Calculated properties

| crystal | system | theory | remark | C_Q (e²qQ/h) of ¹⁷O [MHz] |
|---|---|---|---|---|
| InGaZnO4 with an amorphous structure | O atom (bonded to 2 In, 1 Ga and 1 Zn; 3.27 Å from the defect) at an O vacancy (charge +2; the missing O was bonded to 2 Ga and 1 Zn; nearest metals Ga at 2.3 Å, Zn at 2.4 Å, Ga at 2.4 Å, Ga at 3.1 Å and In at 3.5 Å) | HSE06 on r2SCAN geometries | such values missed their lab check; a learned potential made the glass | -3.15 |